Simulation summary

Formula  System  Method  Remark  Total Bader charge of the molecule [e]  Bond length of the molecule [Å]  Maximum atomic displacement of the glass [Å]  Glass strain energy [eV]
Hf2Si2O5N2 with an amorphous structure  one N2 molecule, at one cell's lowest site, centred 2.39 Å from the nearest atom of the undisturbed glass, closest contact N to Hf 2.45 Å, at rest  r²SCAN+rVV10  a learned potential made the glass  -0.08  1.113  0.28  0.22